r²SCAN + T-matrix gives P_In in InN (indium nitride) (q = +2) (remark: not checked against measurements; the defect's scattering is probably a little low; a charged defect's resonance can depend on the cell's size) a lowest resonant phonon-scattering frequency (sharp or broad, from the scattering phase shifts) of 4.7 THz. HSE06-D3(BJ) on r²SCAN+rVV10 geometries predicts that one NH3 molecule on free-standing monolayer h-BN with a 16-atom hole (four rings, fused as in pyrene) whose 10 rim atoms each carry one H (the relaxed defect's two sides differ, and one is called the upper, in its physisorption well on the upper side on the way in) has a calculated gap between the filled and empty levels at Γ (in a periodic sheet of 122 atoms) of 5.64 eV. HSE06-D3(BJ)//r²SCAN+rVV10 predicts that the reaction SiHCl2* → SiCl2* + H* (decomposition of an adsorbed fragment; the group's H moves to a surface Si atom that is three or more bonds from its site, and its Si atom bonds to a surface Si atom that is bonded to its site) at neighbouring atoms of two dimers in one row (Si-SiHCl2 and Si-H) on Si(001)-(2×1) with no spectator adsorbates around the reaction site (in-plane supercell area 2.36 nm²) (remark: r2SCAN+rVV10 missed its lab check on barriers; a lower path may exist; the reference surface isn't in its lowest form; the reference surface relaxed to a lower form) has an activation barrier of 1.27 eV and a reverse barrier of 1.93 eV. r²SCAN+rVV10 predicts that isolated Cd atom on a suspended pristine GaSe monolayer (adatom at its binding site) (remark: this method missed its lab check) has a distance from the sheet's mid-plane of 5.36 Å. r²SCAN predicts that an O atom (bonded to 3 Ga; to 2 Ga and 1 Zn without the defect; 3.01 Å from the defect) at an O vacancy (charge +2; the missing O was bonded to 3 Ga; nearest metals Ga at 2.6 Å, Ga at 2.7 Å, Ga at 2.8 Å, Ga at 3.0 Å and Ga at 3.4 Å) in amorphous oxide of Ga and Zn in the atomic ratio 5:1 (remark: not checked against measurements; a learned potential made the glass; without the cell's charged background, about 0.2 eV higher per unit of positive charge; with the core hole its sign may differ) has an initial-state O 1s binding-energy shift (relative to its element's mean in the defect-free film) of 0.05 eV and an initial-state O 1s binding-energy shift (relative to the same atom without the defect) of 0.14 eV. ωB97M-V/SMD//B3LYP-D4 gives Si–N bond cleavage in the silicon nitride cluster model Si(NHSiH3)2(NH2)-NHSiH3 by F⁻ with NH4⁺ in aqueous solution (explicit solvation by 3 extra waters, 1 molar etchant in preassociated form, associative channel, distinct from the lowest channel identified) (remark: this method missed its lab check; ωB97M-V's Si-N barriers are far below those from measured etch rates) a Gibbs energy barrier at 25 °C (largest rise from the reactants or any minimum reached first) of 59.1 kJ/mol. HSE06-D3(BJ)//r²SCAN+rVV10 predicts that the reaction O-Hf(C5H5)(NMe2)2* + O → O-HfO(C5H5)(NMe2)* + NMe2 (ligand's substitution by a radical; following O-H* + HfCp(NMe2)3 → O-Hf(C5H5)(NMe2)2* + HNMe2; the grafted Hf is bonded to one O of the surface) on α-cristobalite SiO2(101) surface with 4.9 single silanol groups/nm² (A_cell = 1.63 nm²) has a calculated gap of the thin slab with its surface states (before the step) of 5.06 eV, a highest occupied level of the slab (before the step, relative to vacuum) of -5.92 eV, a lowest unoccupied level of the slab (before the step, relative to vacuum) of -0.86 eV, a calculated gap of the thin slab with its surface states (after the step, with any gaseous product gone) of 2.18 eV, a highest occupied level of the slab (after the step, with any gaseous product gone, relative to vacuum) of -6.40 eV and a lowest unoccupied level of the slab (after the step, with any gaseous product gone, relative to vacuum) of -4.22 eV. r²SCAN predicts that P trapped at a vacancy of N in TiN (Fm-3m) (P next to 6 Ti, including the vacancy's formation, P taken from PH3 with release of H2, removed N referred to the pure element) (remark: not checked against measurements) has a solution energy (without zero-point energy) of 4.49 eV and a solution energy (with zero-point energy) of 4.34 eV. r²SCAN on r²SCAN+rVV10 geometries gives a surface Zn atom (bonded to 4 O, and to O of the adsorbate; 1.1 Å below the adsorbate-free surface's top heavy atom) beside the adsorbed product of the step OH* + H2O2 → OOH* + H2O on hydroxylated wurtzite ZnO(0001), with 5.6 bridging OH per nm² (coverage 0.92 per nm²) (remark: the slab has an unscreened polarization field; the product may have lower forms) a Bader charge of Zn (ground state) of 1.33 e and a Bader charge of Zn (with the core hole, counting its charge) of 1.89 e. HSE06-D3//r²SCAN+rVV10 predicts that SiH2I2 on clean MgO(100) (undissociated, 0.71 molecules/nm²) (remark: not checked against measurements) has an adsorption energy (negative if bound) of -2.00 eV. optB88-vdW//rev-vdW-DF2 gives the reaction MoCp(CO)2(NO)* + O* → Mo(cyclo[CCHCHCHCH])(CO)2(NO)* + OH* on Mo(110) precovered with 4.6 O per nm² (slab cell with a surface area of 1.75 nm²) (remark: the same calculation in rev-vdW-DF2 missed its lab check on clean surfaces' barriers; the barrier may be too high, as the path starts above the reactants' lowest state) an activation barrier from the separately adsorbed reactants of 2.95 eV. RPBE gives diffusion of the interstitial C in bulk fluorite CoSi2 (remark: not checked against measurements; the defect's lowest form includes an antisite, and might come apart; some host atoms leave their sites in the lowest form) a migration barrier of 1.18 eV. rev-vdW-DF2//r²SCAN+rVV10 predicts that the reaction Cl* → Cl(g) (desorption of a radical) at a surface Ga atom on otherwise clean GaAs(001)-c(4×4)α (a neighbouring As bears nothing, the dimer is the middle one of its block, 1.28 nm² cell) (remark: not checked against measurements) has a desorption energy of 3.19 eV. harmonic transition-state theory on r²SCAN+rVV10//rev-vdW-DF2 gives the elementary step HCHO* → HCO* + H* on F-covered Rh(111) with 11.9 preadsorbed F atoms per nm² (slab cell with a surface area of 1.01 nm²) (remark: the same calculation in rev-vdW-DF2 missed its lab check on clean surfaces' barriers; the barrier may be too high, as the path starts above the reactants' lowest state; only an estimate, as no saddle converged; the slab's lower magnetic state isn't used) a log10 of the forward rate constant in s⁻¹ (200 °C) of 0.9, a log10 of the forward rate constant in s⁻¹ (300 °C) of 3.1 and a log10 of the forward rate constant in s⁻¹ (400 °C) of 4.6. ωB97M-V/SMD//B3LYP-D4 gives the rupture of the Si–F bond on acid (H3O⁺) hydrolysis of Si(OH)3-F in water (associative pathway, 4 additional explicit waters, etchant concentration 1 mol/L) (remark: this method missed its lab check; probably too high, as the hydronium must stay beside the bond) a Gibbs energy of the reactant complex relative to the separated reactants (25 °C) of 19.6 kJ/mol, a Gibbs energy of the first transition state relative to the separated reactants (Si-O forms, 25 °C) of 46.8 kJ/mol, a Gibbs energy of the intermediate relative to the separated reactants (adduct, 25 °C) of 41.5 kJ/mol, a Gibbs energy of the second transition state relative to the separated reactants (Si-F breaks and 3 H transfers, 25 °C) of 90.1 kJ/mol and a Gibbs energy of the product complex relative to the separated reactants (25 °C) of 52.6 kJ/mol. r²SCAN ΔSCF on r²SCAN+rVV10 geometries predicts that a surface Al atom (bonded to 3 N, and to F of the adsorbate; 4.4 Å below the adsorbate-free surface's top heavy atom) beside reacted CF2 (split into C (on Al and N) and 2 × F (on Al)) on AlN(0001), with three F for every four top Al atoms (coverage 1.00 per nm²) (remark: its lab check passed, but had no case like this; the slab has an unscreened polarization field; the slab's own field lowers the top's lines by roughly 0.55 eV against the substrate's; other products may be lower) has a core-level Al 2p3/2 binding-energy shift (relative to the substrate's own line) of 0.72 eV and an initial-state part of the Al 2p3/2 shift (relative to the substrate's own line) of 0.53 eV. HSE gives Mg on Ga's site next to a vacancy of As in zinc-blende GaAs (F-43m) (charge +1, spin 1/2, about C3v symmetry, nucleus: Mg with 3 As at 2.55 to 2.56 Å, part of the defect, 4.09 Å from the atom with the most spin) (remark: this charge is never the stable one; not fully relaxed) a quadrupole coupling eQVzz/h of ²⁵Mg of 16.7 MHz, a field-gradient asymmetry η of 0.00, a net spin on the atom (in its Voronoi cell) of 0.143 electrons, a net s spin on the atom (in its PAW sphere) of 0.002 electrons and a net p spin on the atom (in its PAW sphere) of 0.008 electrons. DD-PBE0 on HSE06 geometries gives Ru_Ti in rutile titanium dioxide (charge +1, spin 3/2, about D2h symmetry, nucleus: O with 3 Ti at 1.95 to 1.97 Å, 3.55 Å from the atom with the most spin, mean of 4 alike) an isotropic ¹⁷O hyperfine coupling a of -0.36 MHz, an axial ¹⁷O hyperfine coupling b (A∥ = a + 2b) of 0.27 MHz, a quadrupole coupling eQVzz/h of ¹⁷O of 1.48 MHz and a net spin on the atom (in its Voronoi cell) of 0.006 electrons. rev-vdW-DF2 predicts that solid Mn(C7H11)(PMe3)(CO)2 (C7H11 has SMILES C=C(C)[CH-]C(=C)C) (orthorhombic molecular crystal, Pnma (No. 62), Z = 4) has a mean Mn-C bond length of 2.048 Å, a mean Mn-P bond length of 2.221 Å, a shortest intermolecular O-H contact of 2.56 Å, a shortest intermolecular C-H contact of 2.86 Å and a shortest intermolecular H-H contact of 2.35 Å. HSE gives interstitial H near the interface of HfO2/SiO2 on Si(001) (0.5 Å into the amorphous SiO2 from interface 4, the lower (001) face of Si against SiO2, bonded to 1 O at charge +1, bonded to 1 Si at charge -1, Fermi level at the VBM of Si, against H2 molecules) (remark: one site in one model; its rebonding leaves an atom further out short of a bond; not checked against measurements) a formation energy (charge 0) of 1.57 eV. CCSD(T) with measured sublimation enthalpies gives the reaction Pt(CH3)2(cod)(g) + (CH3)3CNH2(g) → Pt(s) + CH3C(CH2)NH2(g) + 11/2 C2H4(g) (cod: 1,5-cyclooctadiene) a reaction enthalpy at 298 K of 3.05 eV. HSE06 on r²SCAN+rVV10 geometries predicts that Pca2₁ ZrO2 with 6.25% La on cation sites, compensated by vacancies on 1.56% of O sites (ε = +1% (biaxial), (001) film, Zr30La2O63 SQS supercell, uniform P reversal, spacer and polar layers trading places) has a calculated band gap (at the transition state) of 5.05 eV. PBEsol ΔSCF on r²SCAN geometries gives a Hf atom (bonded to 7 O at 1.98 to 2.31 Å; bonded to the added O; 2.7 Å into the monoclinic HfO2(010) from the electrode's outer plane) at interstitial O (1.5 Å outside the electrode's outer plane) in a stack of Mo(110)–monoclinic HfO2(010)–Mo(110) junction with O added at an areal density of 5.6 nm⁻² (remark: atoms' shifts narrowly missed their lab check; one small model of the interface; without the defect, a final state screened by an electron from the metal, up to 1 eV under the poorly screened one; a final state screened by an electron from the metal, up to 1 eV under the poorly screened one; the frozen core made Hf's shifts 21% too large in test molecules) a core-level Hf 4f binding-energy shift (relative to the same atom without the defect) of -0.05 eV, an initial-state part of the Hf 4f shift (relative to the same atom without the defect) of -0.30 eV and a final-state (screening) part of the Hf 4f shift (relative to the same atom without the defect) of 0.25 eV. r²SCAN+rVV10 predicts that the reaction O-H* + AlCl3 → O-AlCl2* + HCl (first ligand exchange) on hydroxylated monoclinic HfO2(-111), with 2.3 terminal OH, 2.3 bridging OH and 2.3 H2O per nm² (1.31 nm² cell) (remark: not checked against measurements; other bonds change too) has a reaction energy (from the separated reactants to the separated products) of -2.11 eV, a reaction energy (from the separated reactants to the adsorbed products, before desorption) of -2.78 eV and a desorption energy of the gaseous product of 0.67 eV.